- a-Si3N4 slab terminated by NH2 (4.3 nm⁻²) and NH (4.3 nm⁻²), reaction [C2H3O2]* + Ti(NMe2)4 → NMe2* + [C2H3O2]Ti(NMe2)3 (Ti(NMe2)4 = tetrakis(dimethylamido)titanium) at a full inhibitor layer of acetic acid (bound by AcOH + NH2* → C2H3O2* + NH3; 4.3 per nm²), 1.16 nm² surface unit cell, gas-phase pressure of 10 Pa: transition-state theory on r2SCAN+rVV10 (remark: not checked against measurements; its edge-sharing tetrahedra may be unusually reactive; one patch of a glass that a learned potential made; the slab has a lower form; with estimated vibrations) log10 of the net rate per site in s⁻¹, ignoring competing reactions (150 °C) -29.7, log10 of the net rate per site in s⁻¹, ignoring competing reactions (250 °C) -24.9, log10 of the net rate per site in s⁻¹, ignoring competing reactions (350 °C) -21.6
- Mo (Im-3m), 1/2⟨111⟩ screw dislocation, Burgers vector 1/2⟨111⟩, line along ⟨111⟩, dipole array with cores 24 Å apart: RPBE on PBEsol geometries (remark: not checked against measurements) line energy (core and elastic parts) 1.146 eV/Å
- cubic Rh (Fm-3m, No. 225), Sn substituting for Rh at the (111) coherent twin boundary: RPBE on r2SCAN geometries (remark: not checked against measurements) segregation energy (on the site nearest the fault plane, negative if bound) -0.040 eV, segregation energy (on the lowest site near the fault, negative if bound) -0.045 eV
- SiO adsorbed on Al-terminated RuAl(100): rev-vdW-DF2 shortest bond from adsorbate O to surface Al 1.96 Å, shortest bond from adsorbate Si to surface Al 2.46 Å, O-Si bond length within the adsorbate 1.77 Å
- the aqueous cleavage of the In-N bond of In(OH)F(H2O)-NHIn(OH)2(H2O) (a cluster model of InN) by HF2⁻, 3 further explicit waters, etchant at 1 mol/L, a path on which the metal first binds the new group: ωB97M-V/C-PCM//B3LYP-D4 (remark: this method missed its lab check; includes the metal's uptake of water; the metal may hold too few waters; forms with a further bridge, which can be much lower, were left out) Gibbs energy of the product complex relative to the separated reactants (25 °C) -66.5 kJ/mol
- gaseous Ga2(C7H13N2)2(Me)4 in the saturated vapor over solid Ga2(C7H13N2)2(Me)4 (C7H13N2 has SMILES CC(C)[N-]C1=NCCC1), molecular solid, space group: P21/c, formula units per primitive cell: 2, packing: hypothetical, from the Al analog: rev-vdW-DF2 (remark: this method missed its lab check on differences between like compounds; melting and decomposition are ignored; this method overstates metal-organics' vapor pressures, on average over tenfold; this functional's sublimation energies depend on the pseudopotentials) mole fraction (at the temperature where the vapor pressure is 1 Torr) 0.00011
- reaction Ru(hfac)2(CO)* → Ru(hfac)(CO)* + hfac* on Ru(0001), hfac: hexafluoroacetylacetonate: RPBE//rev-vdW-DF2 (remark: this method puts whole depositions too far uphill) reaction energy (each species adsorbed separately) -0.31 eV
- one Zn atom filling a single Ta vacancy 1.3 Å beneath the Al-terminated (110) facet of Al3Ta, Zn displaced from the lattice site after relaxation: RPBE on rescaled rev-vdW-DF2 geometries (remark: the same calculation in rev-vdW-DF2 missed its lab check on pure metals) substitution energy (Zn taken from solid Zn, Ta returned to solid Ta) 1.32 eV, segregation energy (from the like site 4.0 Å deep, negative if this site is favored) -0.44 eV
- gaseous IrCl(CO)2: ωB97M-V//PBE0-D3(BJ) ground-state spin multiplicity 1
- an O vacancy with added 2 F near the interface of amorphous HfO2 on amorphous InGa3Zn2O8, 6.3 Å into the amorphous InGa3Zn2O8 from interface 1: r²SCAN (remark: one site in one model; not checked against measurements) binding energy (positive if bound) relative to 2 free F atoms (charge 0 before and after) 9.10 eV, binding energy (positive if bound) relative to 2 free F atoms (Fermi level at the CBM of amorphous InGa3Zn2O8) 9.10 eV
- the gas-phase reaction AlH2Et → AlHEt + H: PBE0-D3(BJ) Al-H distance to the leaving ligand in the reactant 1.591 Å, total Wiberg-Mayer bond order to the leaving ligand 0.92, relaxed force constant of the bond that breaks 205 N/m, Bader charge on the leaving ligand in the reactant -0.74 e, electronic dissociation energy to unrelaxed fragments 348 kJ/mol
- gas-phase electron-impact dissociative ionization MoO(NH2)2 + e⁻ → O⁺ + Mo(NH2)2 + 2e⁻: ωB97M-V//ωB97X-D3(BJ) (remark: not checked against measurements; a ground state's spin is unsure) thermochemical threshold energy at 0 K 20.31 eV